crystal	space group	theory	result
Y2Co3	Immm	DFT (r2SCAN)	Co–Co nearest-neighbor distance 2.38 Å; first-neighbor distance r(Y–Co) 2.94 Å
Sr3Pd2Pt7	R-3m	DFT (r2SCAN)	bulk modulus B_0 143 GPa